PbCdSSe (P3m1) by PBE+U (remark: doubtful) -> electron band mass 0.38 m_e